Computed values

formula; symmetry; theory; E_f [eV/atom]
Na2CdIn; F-43m; r2SCAN meta-GGA; -0.20
trigonal CaMgZnAs₂; P3m1; r2SCAN+rVV10; -0.97
triclinic ordered AgCd₀.₅Zn₁.₅GaSe₄; P1; r2SCAN meta-GGA; -0.68
orthorhombic HoSeF; Pnma; rev-vdW-DF2; -2.96